[optB86b-vdW] Pb7S2Te5 (P-1), Na substituting for Pb (next to 6 Te), 1 out of 14: theoretical largest energy gap near the Fermi level = 0.811 eV, theoretical HOMO-LUMO gap = 0.000 eV
[r2SCAN meta-GGA] FrLuS2 (R-3m), (11-20) surface, 6.0 Å film: specific surface energy = 0.6 J m⁻²
[r2SCAN+D3(BJ)-ATM+SOC] Zr13Re2Te12 (P1), dopants close together (remark: doubtful: it includes the strain energy of another functional's geometry): E(pair) − E(isolated defects) = 1.154 eV
[GAM] Au4AgGa (P2/m): near-Fermi-level density of states (DOS, window half-width ≈ 0.4 eV) = 0.283 states/eV per atom
[r2SCAN meta-GGA] BaMg2AgGa (I4mm), neutral antisite Ga on the Ag sublattice, 25-atom cell, μi = μi(pure element): formation energy = -0.6 eV
[r2SCAN meta-GGA] Ba4N4ClF (C2): E_form = -1.6 eV per atom
[DFT (PBEsol)] Cs2MgPb (Cmcm), neutral antisite Pb on the Mg sublattice, 32-atom simulation cell: theoretical HOMO-LUMO gap = 0.000 eV
[DFT (PBEsol)] Hf5MoFe4 (110) surface (P4/mmm), 6.6 Å slab: work function = 4.4 eV
[r2SCAN meta-GGA] Au2Cu2Al3InTe8 (C2): crystal density = 6.132 g/cm^3, mean distance to the closest neighbouring atom = 2.631 angstrom, lattice constant a = 8.746 angstrom, lattice constant b = 12.30 angstrom, cell length c = 8.749 angstrom, β (conventional cell) = 90.01 °
[HSEsol] Ag2CuAl2 (R3m), Ni substituting for Cu, 1 out of 7: near-Fermi-level density of states (DOS, window half-width ≈ 0.4 eV) = 0.261 states/eV per atom
[r2SCAN meta-GGA] Sn2S3Se (Cm), atomically thin sheet, 1-layer-thick film: mh* (harmonic average over directions) = 0.472 m_e
[HSE06 hybrid DFT] CaAg2Ga2 (I4/mmm), Sn substituting for Ga, 1 out of 18: near-Fermi-level density of states (DOS, window half-width ≈ 0.4 eV) = 0.416 states/eV per atom